With r²SCAN+rVV10, we obtain for the reaction N-H* + InEt3 → N-InEt2* + C2H6 (first ligand exchange) on (0001)-oriented beta-Si3N4 with surface concentrations of 6.0 NH2/nm2 and 6.0 NH/nm2 (1.50 nm² surface cell) a TS bond length of the new H-C bond of 1.44 Å, a TS bond length of the new In-N bond of 2.24 Å, a saddle-point distance R(N···H) of the bond broken in the reaction of 1.33 Å, a saddle-point distance R(In···C) of the bond broken in the reaction of 2.48 Å and a lower bound on the imaginary frequency of the transition state of 1476 1/cm.